Simulation summary

crystal, symmetry, theory, remark, ΔE_f [eV/atom]
CoPd7, I4/mmm, hybrid DFT (HSE06), not the ground state; doubtful: it includes the strain energy of another functional's geometry, -0.18